HSE run on Ag6SiSO8 (space group I41/amd), Hg substituting for Ag (5-fold site), 1 in 12 (remark: doubtful: it includes the strain energy of another functional's geometry) finished: substitutional energy = 0.49 eV